First-principles data

We ran r2SCAN+D3 on Li₂CsBS₃ (Pnma, #62) and found that its scattering efficiency S of the strongest band at Raman shifts above 50 cm⁻¹ is 181.4 10⁻⁹ per cm and steradian, its total Raman scattering efficiency above 50 cm⁻¹ (excluding LO modes) is 668.5 10⁻⁹ per cm and steradian, its area of the most intense Raman band as a percentage of the total spectral area is 27 % and its frequency of the highest optical mode at q = 0 neglecting LO–TO splitting is 881 cm⁻¹.
We ran r2SCAN+rVV10 on ScCdRbTe₃ (Cmcm, #63) and found that its scattering efficiency S of the strongest band at Raman shifts above 50 cm⁻¹ is 1393.7 10⁻⁹ per cm and steradian, its total Raman scattering efficiency above 50 cm⁻¹ (excluding LO modes) is 3800.9 10⁻⁹ per cm and steradian, its area of the most intense Raman band as a percentage of the total spectral area is 37 % and its frequency of the highest optical mode at q = 0 neglecting LO–TO splitting is 220 cm⁻¹.